gaseous Mo(PF3), name: (trifluorophosphine)molybdenum
functional: G0W0@ωB97X-D3(BJ)//ωB97X-D3(BJ)
remark: not checked against measurements; a ground state's spin is unsure
binding energy of occupied level 1, counted from the highest, with levels of like energy grouped: 6.4 eV
binding energy of occupied level 2, counted from the highest, with levels of like energy grouped: 7.4 eV
binding energy of occupied level 3, counted from the highest, with levels of like energy grouped: 7.9 eV
binding energy of occupied level 4, counted from the highest, with levels of like energy grouped: 8.0 eV
binding energy of occupied level 5, counted from the highest, with levels of like energy grouped: 8.6 eV
binding energy of occupied level 6, counted from the highest, with levels of like energy grouped: 12.2 eV